Computed values

An O atom (bonded to 3 Ga; 2.60 Å from the defect) at interstitial H (charge -1; as H on metal; nearest metals Zn at 1.7 Å, Ga at 1.7 Å, Ga at 3.2 Å, Ga at 3.3 Å and Ga at 3.4 Å) in amorphous gallium zinc oxide with an atomic Ga:Zn ratio of 2:1 was studied in LAK on r2SCAN geometries (remark: such values missed their lab check; a learned potential made the glass; usually not the lowest form at this charge; includes a lasting rearrangement of the glass), where its ¹⁷O C_Q equals 5.41 MHz.

An O atom (bonded to 3 Ga; 3.02 Å from the defect) at interstitial H (charge +1; as a hydroxyl; nearest metals Ga at 2.4 Å, Ga at 2.4 Å, Ga at 2.8 Å, Zn at 2.9 Å and Ga at 3.0 Å) in amorphous indium gallium zinc oxide with an atomic ratio of In:Ga:Zn = 1:4:1 was studied in LAK on r2SCAN geometries (remark: such values missed their lab check; a learned potential made the glass; the sign means little, as η is near 1), where its ¹⁷O C_Q equals -2.99 MHz.

An O atom (bonded to 2 In and 1 Zn; 2.69 Å from the defect) at an O vacancy (charge 0; the missing O was bonded to 3 In and 1 Zn; nearest metals In at 1.8 Å, In at 2.0 Å, Zn at 2.5 Å, In at 2.7 Å and In at 3.5 Å) in amorphous indium zinc oxide with an atomic In:Zn ratio of 1:3 was studied in LAK on r2SCAN geometries (remark: such values missed their lab check; a learned potential made the glass; it may ionize in a larger cell), where its ¹⁷O C_Q equals -2.55 MHz.

An O atom (bonded to 4 In; 3.67 Å from the defect) at interstitial H (charge -1; as H on metal; nearest metals In at 1.9 Å, In at 2.0 Å, In at 2.8 Å, In at 3.3 Å and In at 3.6 Å) in amorphous form of In₂O₃ was studied in r2SCAN (remark: such values missed their lab check; a learned potential made the glass; usually not the lowest form at this charge; the sign means little, as η is near 1), where its ¹⁷O C_Q equals -1.21 MHz and its electric field gradient asymmetry parameter equals 0.91.

Within LAK on r2SCAN geometries, an O atom (bonded to 1 In, 1 Ga and 1 Zn; 2.73 Å from the defect) at interstitial H (charge -1; as H on metal; nearest metals Zn at 1.7 Å, Ga at 1.9 Å, Zn at 2.4 Å, Ga at 2.5 Å and In at 3.4 Å) in amorphous indium gallium zinc oxide with an atomic ratio of In:Ga:Zn = 1:2:1 (remark: such values missed their lab check; a learned potential made the glass; usually not the lowest form at this charge) is found to have a ¹⁷O C_Q of 4.71 MHz.

Within r2SCAN, an O atom (bonded to 4 In; 2.76 Å from the defect) at an O vacancy holding one H (charge -1; as H on metal; the missing O was bonded to 4 In; nearest metals In at 2.1 Å, In at 2.1 Å, In at 2.5 Å, In at 2.6 Å and In at 2.8 Å) in amorphous indium gallium zinc oxide with an atomic ratio of In:Ga:Zn = 3:1:1 (remark: such values missed their lab check; a learned potential made the glass; it may ionize in a larger cell; metals trap two of the electrons, and in HSE06 such forms are almost never as stable as charge +1) is found to have a ¹⁷O C_Q of -2.82 MHz and an electric field gradient asymmetry parameter of 0.70.

An O atom (bonded to 4 In at 2.13 to 2.46 Å) in amorphous In-Ga-Zn oxide (In:Ga:Zn = 10:1:1) (defect-free, quenched sample 7) was studied in HSE06 on r2SCAN geometries (remark: such values missed their lab check; a learned potential made the glass), where its ¹⁷O C_Q equals -4.05 MHz.

An O atom (bonded to 2 In and 2 Zn at 1.89 to 2.33 Å) in amorphous indium zinc oxide with an atomic In:Zn ratio of 1:2 (non-defective cell, melt-quench realization 7) was studied in HSE06 on r2SCAN geometries (remark: such values missed their lab check; a learned potential made the glass), where its ¹⁷O C_Q equals 2.26 MHz.

An O atom (bonded to 1 In, 2 Ga and 1 Zn; to 1 In and 2 Ga without the defect; 3.55 Å from the defect) at an O vacancy holding one H (charge +1; as H on metal; the missing O was bonded to 2 Ga and 1 Zn; nearest metals Ga at 1.7 Å, Zn at 2.2 Å, Ga at 2.2 Å, Zn at 2.8 Å and Ga at 3.2 Å) in amorphous indium gallium zinc oxide with an atomic ratio of In:Ga:Zn = 2:3:1 was studied in HSE06 on r2SCAN geometries (remark: such values missed their lab check; a learned potential made the glass; includes a lasting rearrangement of the glass), where its ¹⁷O C_Q equals 3.58 MHz.

Within r2SCAN, an O atom (bonded to 3 In and 1 Zn; 2.77 Å from the defect) at interstitial H (charge -1; as H on metal; nearest metals Zn at 1.6 Å, In at 2.0 Å, Zn at 2.4 Å, Zn at 2.6 Å and Zn at 3.2 Å) in amorphous indium gallium zinc oxide with an atomic ratio of In:Ga:Zn = 5:1:6 (remark: such values missed their lab check; a learned potential made the glass; usually not the lowest form at this charge; includes a lasting rearrangement of the glass) is found to have a ¹⁷O C_Q of 2.90 MHz and an electric field gradient asymmetry parameter of 0.15.

An O atom (bonded to 2 In, 1 Ga and 1 Zn at 1.87 to 2.20 Å) in amorphous indium gallium zinc oxide with an atomic ratio of In:Ga:Zn = 2:1:3 (non-defective cell, melt-quench realization 4) was studied in HSE06 on r2SCAN geometries (remark: such values missed their lab check; a learned potential made the glass), where its ¹⁷O C_Q equals 2.72 MHz.

An O atom (bonded to 3 Ga and 1 Zn; 3.61 Å from the defect) at interstitial H (charge -1; as H on metal; nearest metals Ga at 1.6 Å, Ga at 1.7 Å, Ga at 2.8 Å, Ga at 3.0 Å and Ga at 3.1 Å) in amorphous gallium zinc oxide with an atomic Ga:Zn ratio of 5:1 was studied in r2SCAN (remark: such values missed their lab check; a learned potential made the glass; usually not the lowest form at this charge), where its ¹⁷O C_Q equals 2.32 MHz and its electric field gradient asymmetry parameter equals 0.85.

Within HSE06 on r2SCAN geometries, an O atom (bonded to 2 In and 1 Ga; to 3 In and 1 Ga without the defect; 2.85 Å from the defect) at an O vacancy holding one H (charge +1; as H on metal; the missing O was bonded to 1 In and 2 Ga; nearest metals Ga at 1.9 Å, Ga at 2.5 Å, In at 2.6 Å, In at 2.9 Å and Ga at 3.6 Å) in amorphous indium gallium oxide with an atomic In:Ga ratio of 2:1 (remark: such values missed their lab check; a learned potential made the glass) is found to have a ¹⁷O C_Q of 4.90 MHz.

An O atom (bonded to 4 Zn at 1.96 to 2.06 Å) in amorphous gallium zinc oxide with an atomic Ga:Zn ratio of 1:2 (non-defective cell, melt-quench realization 3) was studied in r2SCAN (remark: such values missed their lab check; a learned potential made the glass), where its ¹⁷O C_Q equals 2.91 MHz and its electric field gradient asymmetry parameter equals 0.76.

Within r2SCAN, an O atom (bonded to 1 In, 1 Ga and 2 Zn at 1.84 to 2.25 Å) in amorphous indium gallium zinc oxide with an atomic ratio of In:Ga:Zn = 1:1:4 (non-defective cell, melt-quench realization 5) (remark: such values missed their lab check; a learned potential made the glass) is found to have a ¹⁷O C_Q of 3.04 MHz and an electric field gradient asymmetry parameter of 0.73.

An O atom (bonded to 1 Ga and 2 Zn; to 1 Ga and 3 Zn without the defect; 2.78 Å from the defect) at interstitial H (charge -1; as a hydroxyl; nearest metals Zn at 2.3 Å, Zn at 2.3 Å, Zn at 2.6 Å, Zn at 2.7 Å and In at 2.8 Å) in amorphous indium gallium zinc oxide with an atomic ratio of In:Ga:Zn = 1:3:6 was studied in r2SCAN (remark: such values missed their lab check; a learned potential made the glass; metals trap two of the electrons, and in HSE06 such forms are almost never as stable as charge +1), where its ¹⁷O C_Q equals 4.37 MHz and its electric field gradient asymmetry parameter equals 0.26.

Within LAK on r2SCAN geometries, an O atom (bonded to 4 In; 3.08 Å from the defect) at an O vacancy holding two H (charge +2; as one H on metal and a hydroxyl; the missing O was bonded to 2 In and 1 Zn; nearest metals Zn at 1.9 Å, In at 2.3 Å, In at 2.5 Å, Zn at 2.7 Å and In at 3.4 Å) in amorphous indium zinc oxide with an atomic In:Zn ratio of 5:1 (remark: such values missed their lab check; a learned potential made the glass) is found to have a ¹⁷O C_Q of 2.19 MHz.

Within HSE06 on r2SCAN geometries, an O atom (bonded to 2 In and 1 Zn; 3.83 Å from the defect) at interstitial H (charge -1; as H on metal; nearest metals In at 1.8 Å, Zn at 2.7 Å, In at 2.8 Å, Zn at 2.9 Å and Zn at 2.9 Å) in amorphous indium zinc oxide with an atomic In:Zn ratio of 1:5 (remark: such values missed their lab check; a learned potential made the glass; usually not the lowest form at this charge; includes a lasting rearrangement of the glass) is found to have a ¹⁷O C_Q of 4.92 MHz.

An O atom (bonded to 3 In and 1 Ga at 2.09 to 2.26 Å) in amorphous In-Ga oxide (In:Ga = 1:1) (defect-free, quenched sample 6) was studied in HSE06 on r2SCAN geometries (remark: such values missed their lab check; a learned potential made the glass; the sign means little, as η is near 1), where its ¹⁷O C_Q equals 2.20 MHz.

An O atom (bonded to 1 In, 1 Ga and 2 Zn; 3.06 Å from the defect) at an O vacancy with one H 4.0 Å away (charge +1; as H on metal; the missing O was bonded to 1 In and 2 Zn; the metals nearest to the vacant site are Zn at 1.8 Å, In at 2.2 Å, Zn at 2.3 Å, In at 2.8 Å and Ga at 3.1 Å) in amorphous InGaZnO₄ generated with a cooling rate of 270 K/ps was studied in LAK on r2SCAN geometries (remark: such values missed their lab check; a learned potential made the glass; includes a lasting rearrangement of the glass), where its ¹⁷O C_Q equals 1.90 MHz.

An O atom (bonded to 4 Ga at 1.89 to 2.30 Å) in amorphous form of Ga₂O₃ (non-defective cell, melt-quench realization 7) was studied in HSE06 on r2SCAN geometries (remark: such values missed their lab check; a learned potential made the glass), where its ¹⁷O C_Q equals 2.99 MHz.

An O atom (bonded to 2 In and 2 Zn; 3.80 Å from the defect) at interstitial H (charge -1; as H on metal; nearest metals In at 1.9 Å, Zn at 2.0 Å, In at 2.2 Å, In at 3.0 Å and In at 3.4 Å) in amorphous indium zinc oxide with an atomic In:Zn ratio of 1:1 was studied in LAK on r2SCAN geometries (remark: such values missed their lab check; a learned potential made the glass; usually not the lowest form at this charge; includes a lasting rearrangement of the glass), where its ¹⁷O C_Q equals -2.04 MHz.

Within LAK on r2SCAN geometries, an O atom (bonded to 1 In and 2 Ga; 2.94 Å from the defect) (the higher in coupling of 2 such) at interstitial H (charge -1; as H on metal; nearest metals Ga at 1.8 Å, In at 1.9 Å, Ga at 3.1 Å, Ga at 3.3 Å and Ga at 3.3 Å) in amorphous indium gallium zinc oxide with an atomic ratio of In:Ga:Zn = 1:3:2 (remark: such values missed their lab check; a learned potential made the glass; usually not the lowest form at this charge; includes a lasting rearrangement of the glass) is found to have a ¹⁷O C_Q of 5.18 MHz.

Within r2SCAN, an O atom (bonded to 3 In and 1 Ga at 2.04 to 2.22 Å) in amorphous indium gallium oxide with an atomic In:Ga ratio of 3:1 (non-defective cell, melt-quench realization 5) (remark: such values missed their lab check; a learned potential made the glass) is found to have a ¹⁷O C_Q of 2.69 MHz and an electric field gradient asymmetry parameter of 0.35.